First-principles data

compound, space group, case, theory, remark, result
quartz (SiO2), P3221, "complex of substitutional F on the O site and a Si vacancy defect, charge 0, spin 1/2, about C1 symmetry, nucleus: O with 1 Si at 1.65 Å, with the most spin", PBEsol on HSE06 geometries, -, isotropic ¹⁷O hyperfine coupling a -20.9 MHz; axial ¹⁷O hyperfine coupling b (A∥ = a + 2b) -118 MHz; quadrupole coupling eQVzz/h of ¹⁷O -13.6 MHz; net spin on the atom (in its Voronoi cell) 0.817 electrons
monoclinic HfO2, P21/c, "As on O's site, charge 0, spin 1/2, on the O site with 3 Hf at a mean 2.08 Å, about C1 symmetry, nucleus: O with 3 Hf at 2.07 to 2.21 Å, 2.59 Å from the atom with the most spin", HSE06 hybrid DFT, this charge is never the stable one, isotropic ¹⁷O hyperfine coupling a -18.2 MHz; axial ¹⁷O hyperfine coupling b (A∥ = a + 2b) -7.20 MHz; net spin on the atom (in its Voronoi cell) 0.046 electrons; net s spin on the atom (in its PAW sphere) 0.002 electrons; net p spin on the atom (in its PAW sphere) 0.035 electrons